Calculated properties

When ordered Hg₀.₅Cd₀.₅Se₀.₅Te₀.₂₅S₀.₂₅ [#1] is calculated with AM05, the ΔE_f is -0.35 eV per atom.

When In₂GaBSb₂P₂ [#25] is calculated with DFT (r2SCAN), the ΔE_f is 0.00 eV per atom.

We ran DFT-LDA on Mg₂Zn₄S₂TeSe₃ [#5] and found that its ΔE_f is -0.82 eV per atom.

When ordered Hg₀.₈Zn₀.₂Se₀.₄Te₀.₆ [#44] is calculated with PET-OMat-S (machine-learned potential), the ΔE_f is -0.24 eV per atom.

We ran MS2 on CuAl₂AsS₂ [#119] (remark: doubtful: it includes the strain energy of another functional's geometry) and found that its ΔE_f is -0.73 eV per atom.

We ran DFT (r2SCAN) on CaNbO₃ [#161] and found that its ΔE_f is -3.04 eV per atom.

We ran hybrid DFT (HSE06) on ScSbS [P4/nmm] and found that its ΔE_f is -1.34 eV per atom.

When BiSc₃S₂Te₄ [#160] is calculated with rVV10, the ΔE_f is -1.07 eV per atom.

When YSc₄AlN₆ [#164] is calculated with vdW-DF-C09 (remark: doubtful: it includes the strain energy of another functional's geometry), the ΔE_f is -2.20 eV per atom.

We ran DFT (r2SCAN) on ordered CdS₀.₂₅Te₀.₇₅ [#156] and found that its ΔE_f is -0.59 eV per atom.

We ran PET-OMat-S (machine-learned potential) on HfV₅Sn₂ [#115] and found that its ΔE_f is -0.03 eV per atom.

We ran DFT (PBEsol) on Al₅N₄As [#119] and found that its ΔE_f is -1.05 eV per atom.

When Sc₃InAl₂N₆ [#164] is calculated with PET-OMAD-S (machine-learned potential), the ΔE_f is -1.39 eV per atom.

When AsTeS₂ [#1] is calculated with optB86b-vdW (remark: doubtful: it includes the strain energy of another functional's geometry), the ΔE_f is -0.09 eV per atom.

We ran DFT (r2SCAN) on ordered Ge₀.₂₅Si₀.₇₅ [#122] and found that its ΔE_f is 0.01 eV per atom.

When Rb₂ZrCl₄Br₂ [#87] is calculated with rSCAN (remark: doubtful: it includes the strain energy of another functional's geometry), the ΔE_f is -2.17 eV per atom.

We ran hybrid DFT (HSE06) on ordered LiSrBr₀.₅Cl₂.₅ [#1] and found that its ΔE_f is -2.30 eV per atom.

We ran MS1 on RaAl2Br6 [R3] (remark: doubtful: it includes the strain energy of another functional's geometry) and found that its ΔE_f is -1.52 eV per atom.

When SrPdAu4 [F-43m] is calculated with WC, the ΔE_f is -0.38 eV per atom.

When CaN6 (Fddd) is measured, the formation enthalpy is 3.5 kcal/mol (298 K). We ran hybrid DFT (HSE06) on CaN6 [P21/m] (remark: doubtful: two programs disagree under PBEsol) and found that its ΔE_f is -0.03 eV per atom.

We ran DFT (r2SCAN) on Sn4SSe3 [R-3m] and found that its ΔE_f is -0.41 eV per atom.

We ran r²SCAN-L on ZrTiSi [#129] and found that its ΔE_f is -0.76 eV per atom.

We ran optPBE-vdW on KCdSbCl₆ [#149] and found that its ΔE_f is -1.41 eV per atom.

When ZnGe [#36] is calculated with DFT-LDA, the ΔE_f is 0.24 eV per atom.

When Ni2Al3In [Pn-3m] is calculated with MS1, the ΔE_f is -0.33 eV per atom.

We ran WC on SrMgNBr [#166] (remark: doubtful: it includes the strain energy of another functional's geometry) and found that its ΔE_f is -1.21 eV per atom.

We ran DFT-LDA on BaSrBiAsO₆ [#146] and found that its ΔE_f is -2.34 eV per atom.

We ran MACE-MPA-0 (machine-learned potential) on Hf₃MoAl₂ [#164] and found that its ΔE_f is -0.31 eV per atom.

When IrGa₂ [#189] is calculated with DFT (r2SCAN), the ΔE_f is -0.42 eV per atom.

We ran r²SCAN+rVV10 on ordered Cd₀.₂₅Hg₀.₅Mg₀.₂₅S [#8] (remark: doubtful: it includes the strain energy of another functional's geometry) and found that its ΔE_f is -0.75 eV per atom.

When Lu₆Al₂O [#225] is calculated with DFT (PBEsol), the ΔE_f is -0.81 eV per atom.

When ordered Ba₀.₂₅Sr₀.₇₅S [#65] is calculated with hybrid DFT (HSE06), the ΔE_f is -2.29 eV per atom.